DFT results

GGA-PBE run on Mn2CuCoSn2 (space group No. 187) finished: energy of formation = 0.1 eV per atom